Computed values

According to r²SCAN+rVV10 with HSE06 band edges, Y vacancy in BaYCuTe2Se (Cmcm) (in the growth that favours it most) has a formation energy with Fermi level at valence band top (charge +1) of 2.30 eV and a formation energy with Fermi level at valence band top (charge -3) of 4.11 eV. According to r²SCAN, a (01-12) slab of Nb₂V₃Cr (No. 166) (outermost layer VCr, subsurface Nb) has a work function of 3.70 eV. According to r²SCAN+rVV10, a (0 1 1) slab of BaMg₂Se₃ (No. 71) (outermost layer half a plane of Ba, subsurface Se, from the bulk band edges) has an electron affinity of 2.12 eV. At the r²SCAN level, a random mixed crystal of B₀.₂₅Al₀.₇₅N (No. 186) shows a formation energy of -1.36 eV/atom.